{"formula": "YMn4C3", "sg": "No. 6", "xc": "r²SCAN", "remark": "the magnetic order is undecided", "largest local moment [μB]": 2.89, "μ_0M_s [T]": 0.12, "magnitude of the spin polarization at the Fermi level [%]": 4, "energy gain of the FM state over the most stable alternative spin configuration [meV per magnetic atom]": -63.1}
{"formula": "BiRu2O5", "sg": "No. 11", "xc": "r2SCAN+rVV10", "largest local moment [μB]": 0.40, "μ_0M_s [T]": 0.00, "energy gain of the FM state over the most stable alternative spin configuration [meV per magnetic atom]": -8}
{"formula": "Cu3ZrO5", "sg": "P-1", "xc": "r2SCAN+U", "largest local moment [μB]": 0.65, "μ_0M_s [T]": 0.00, "energy gain of the FM state over the most stable alternative spin configuration [meV per magnetic atom]": -30}
{"formula": "TaV2In", "sg": "No. 194", "xc": "r²SCAN", "largest local moment [μB]": 1.96, "μ_0M_s [T]": 0.00, "energy gain of the FM state over the most stable alternative spin configuration [meV per magnetic atom]": -240}
{"formula": "CuTiS2", "sg": "Pm", "xc": "r2SCAN+rVV10", "largest local moment [μB]": 0.78, "μ_0M_s [T]": 0.18, "magnitude of the spin polarization at the Fermi level [%]": 99, "energy gain of the FM state over the most stable alternative spin configuration [meV per magnetic atom]": 8}
{"formula": "Sc2RhO5", "sg": "No. 166", "xc": "r²SCAN", "remark": "the magnetic order is undecided", "largest local moment [μB]": 0.28, "μ_0M_s [T]": 0.06, "magnitude of the spin polarization at the Fermi level [%]": 64, "energy gain of the FM state over the most stable alternative spin configuration [meV per magnetic atom]": 0.0}
{"formula": "Cu3ZnO4", "sg": "No. 13", "xc": "r²SCAN", "largest local moment [μB]": 0.57, "μ_0M_s [T]": 0.00, "energy gain of the FM state over the most stable alternative spin configuration [meV per magnetic atom]": -46}
{"formula": "TaVI6", "sg": "No. 84", "xc": "r2SCAN+U+rVV10", "largest local moment [μB]": 2.58, "μ_0M_s [T]": 0.08, "energy gain of the FM state over the most stable alternative spin configuration [meV per magnetic atom]": 2.8}